DFT results

When the TiCl4/Si2H6 thermal ALD process for TiSi2 on Si-terminated C49 TiSi2(021) (a < c < b setting) (doses: 10 Pa for 2 s then 100 Pa for 10 s, with 5 s purges) is calculated with a mean-field microkinetic model on rev-vdW-DF2 (worse than guessing on published processes) (remark: this model missed its lab check; some by-products' volatility is assumed; no growth of TiSi2; that may be false, as this functional puts deposition too far uphill), the net Si growth per cycle (100 °C) is 0.00 atoms/nm², the net Ti growth per cycle (100 °C) is 0.00 atoms/nm², the net Si growth per cycle (200 °C) is 0.022 atoms/nm² and the net Ti growth per cycle (200 °C) is 0.011 atoms/nm². We ran a mean-field microkinetic model on optB88-vdW//rev-vdW-DF2 (worse than guessing on published processes) on a thermal ALD recipe for TaSi2 that doses Ta((CH3)3CN)(N(CH3)2)3 and then SiH3Cl onto the Si-terminated TaSi2(10-12) substrate (doses: 10 Pa for 2 s then 100 Pa for 10 s, with 5 s purges) (remark: this model missed its lab check; growth from the precursor alone may be false; the model has no sink for the precursor's carbon, so any that stays limits growth; some by-products' volatility is assumed; saturation is unsure, as dense layers rebuild the surface; no growth of TaSi2, with solid Si3N4 favoured; that may be false, as this functional puts deposition too far uphill) and found that its net Si growth per cycle (100 °C) is 0.00 atoms/nm² and its net Ta growth per cycle (100 °C) is 0.00 atoms/nm². When thermal ALD of WSi2 on Si-terminated tetragonal WSi2(112) from WF6, then SiH3CH3 (doses: 10 Pa for 2 s then 100 Pa for 10 s, with 5 s purges) is calculated with a mean-field microkinetic model on r2SCAN+rVV10//rev-vdW-DF2 (worse than guessing on published processes) (remark: this model missed its lab check; some by-products' volatility is assumed; saturation is unsure, as dense layers rebuild the surface; self-limited growth, with solid SiC favoured; the amount may depend on the film's assumed reach), the net Si growth per cycle (400 °C) is 31 atoms/nm² and the net W growth per cycle (400 °C) is 15 atoms/nm². When TiSi-on-TiSi(210) thermal ALD (Si-terminated surface, b < c < a) with TiI4 in the first half-cycle and SiH4 in the second (doses: 10 Pa for 2 s then 100 Pa for 10 s, with 5 s purges) is calculated with a mean-field microkinetic model on RPBE//rev-vdW-DF2 (worse than guessing on published processes) (remark: this model missed its lab check; some by-products' volatility is assumed; no growth of TiSi; that may be false, as this functional puts deposition too far uphill), the net Si growth per cycle (100 °C) is 0.00 atoms/nm², the net Ti growth per cycle (100 °C) is 0.00 atoms/nm², the net Si growth per cycle (200 °C) is 0.00 atoms/nm², the net Ti growth per cycle (200 °C) is 0.00 atoms/nm², the net Si growth per cycle (300 °C) is 0.00 atoms/nm² and the net Ti growth per cycle (300 °C) is 0.00 atoms/nm².